First-principles data

Calculations on zinc hexafluorostannate (#225) with LDA (VWN) yield a calculated E_gap of 3.44 eV.
Calculations on YNbS4 (P2/c) (on the lattice of LaNbS4) with DFT-HSE06 yield a lowest zone-centre optic mode frequency (negative when imaginary) of 65.00 1/cm.
Calculations on AgC₃FLa₂O₉ (#187) with r²SCAN+D3(BJ) yield a static ε_r of 10.5.
Calculations on P₃S₂TeY₆ (#12) with DFT-PBEsol yield a density of states within about 0.4 eV of the Fermi energy of 0.330 states/eV per atom.
With SCAN, we obtain for CMg₂NV₄ (#164) a volume of 12.9 Å^3/atom.
With DFT-HSE06, we obtain for CdO₃Sr₂ (#139) (pressurized to 8 GPa) a calculated minimum vertical band gap of 3.585 eV.
With rVV10, we obtain for MoSe₂Te₂Zr (#156) (remark: without LO-TO splitting) a maximum zone-center phonon frequency (no LO-TO splitting) of 252 1/cm.
Calculations on BaLi₂S₂ (#139) with DFT-PBEsol yield a volume of 19.7 Å^3/atom.
Calculations on AsBi₃Nb₃Ta (#25) (uniaxial strain ε = -1.2% along [010]) with DFT-HSE06 yield a calculated E_gap of 0.00 eV.
Calculations on Ruddlesden-Popper Cd₂Cl₇Rb₃ with DFT-PBEsol (remark: without LO-TO splitting) yield a maximum zone-center phonon frequency (no LO-TO splitting) of 244 1/cm.
Calculations on gold(I) fluoride (#139) with DFT-r2SCAN yield a density of states within about 0.2 eV of the Fermi energy of 0.983 states/eV per atom and a ⟨v_F⟩ of 1.863 10⁵ m/s.
Calculations on nickel nitride (#187) (at the lattice parameters of Mn₃N) with PET-OMat-S (machine-learned potential) (remark: without LO-TO splitting) yield a maximum zone-center phonon frequency (no LO-TO splitting) of 553 1/cm.
With HISS, we obtain for As₄CuZr₂ (#115) an elastic constant C33 of 139.7 GPa, an elastic constant C44 of 69.54 GPa, a polycrystalline Poisson's ratio ν (Hill average) of 0.255, a polycrystalline longitudinal elastic wave velocity v_l of 5.397 km s⁻¹, a transverse wave speed c_T in a polycrystalline solid of 3.095 km s⁻¹ and an elastic-constant Debye temperature T_D of 388.1 K.
Calculations on AsRuSe (#14) with DFT-PBEsol yield an E_f of -0.46 eV per atom.
With HISS, we obtain for MoIrSi (Imma) a calculated E_gap of 0.00 eV.
With SevenNet-0 (machine-learned potential), we obtain for NbW2CN2 (Cm) (remark: without LO-TO splitting) a maximum zone-center phonon frequency (no LO-TO splitting) of 591 1/cm.
Calculations on SnPS3 (R-3) (-3% uniaxial strain along [11-20]) with r²SCAN+rVV10 (remark: doubtful: the cells may differ in a second way, such as a distortion that only some of them made, so their differences needn't come from the stated change) yield a strain energy of -1.108 meV/atom and a σ_uniaxial (tensile > 0) of 0.247 GPa.
Calculations on AlGa₃Ge₄Pt₄ (#215) (uniaxial strain ε = -2% along [001]) with DFT-HSE06 yield a calculated E_gap of 0.00 eV.
With HSE12, we obtain for Ni2Ta4S7O5 (Amm2) (remark: doubtful) a calculated E_gap of 0.47 eV.
Calculations on Cs2Rb2TlBr5 (C2) with DFT-r2SCAN (remark: doubtful) yield a conduction-band effective mass of 0.71 m0.
With PET-OMat-S (machine-learned potential), we obtain for AsAu₄BiIn₂ (#69) (at the lattice parameters of In₂Au₄SbBi) a lowest zone-centre optic mode frequency (negative when imaginary) of -26.52 1/cm.
Calculations on AuO₆ScSr₂ (#225) with r²SCAN+D3(BJ) yield a lowest zone-centre optic mode frequency (negative when imaginary) of -144.9 1/cm, an average ε_∞ of 5.353, a zero-frequency electronic refractive index (directional average) of 2.314 and a birefringence (n_e − n_o) of 0.000.
Calculations on Na₂O₆SnTe (#146) (uniaxial strain ε = -2% along [0001]) with HSE06+BSE yield a lowest direct exciton binding energy of 0.846 eV and a BSE refractive index at 589 nm of 1.917.
Calculations on BaHCl2 (P2/m) with PET-OMat-S (machine-learned potential) yield a VRH shear modulus G of 9.89 GPa, an E_Hill of 26.56 GPa, a Γ-point frequency of the computational cell's topmost phonon branch of 4274 1/cm, a polycrystalline Poisson's ratio ν (Hill average) of 0.343, a polycrystalline longitudinal elastic wave velocity v_l of 3.505 km s⁻¹ and a transverse wave speed c_T in a polycrystalline solid of 1.715 km s⁻¹.
Calculations on LiO₂Sr (#123) with AM05 yield a density of states within about 0.2 eV of the Fermi energy of 0.854 states/eV per atom, a ⟨v_F⟩ of 2.373 10⁵ m/s, a ħω_p (directional average) of 3.687 eV, a Drude ħω_p (ab-plane component) of 4.487 eV, a direction-averaged resistivity scaling figure of merit (ρ_0λ) of 10.78 10⁻¹⁶ Ω m² and a resistivity–mean free path product in the basal plane of 7.392 10⁻¹⁶ Ω m².
With DFT-PBEsol, we obtain for ILaN₂Sn (#11) (pressurized to 2 GPa) a lowest zone-centre optic mode frequency (negative when imaginary) of 52.71 1/cm.
With r²SCAN+rVV10, we obtain for Bi₃ScSe₄Te₂ (#8) (remark: doubtful: it includes the strain energy of another functional's geometry) an E_f of -0.70 eV per atom.
With r²SCAN+D3(BJ), we obtain for CaAu2GeS2Se2 (C2) (remark: doubtful: it includes the strain energy of another functional's geometry) an E_f of -0.73 eV per atom.
With rVV10, we obtain for MoNb₃S₈ (#160) (ε_biax = +1.5% in the (0001) plane) a volume of 20.0 Å^3/atom.
Calculations on Li4SnSiS6 (Cm) with r²SCAN+SOC yield a volume of 21.0 Å^3/atom.
Calculations on CoFe₈ (#139) with DFT-r2SCAN yield an E_f of 0.71 eV per atom.
With r²SCAN+D3(BJ)-ATM, we obtain for Al₄BrClI₂S₄ (#1) a volume of 28.4 Å^3/atom.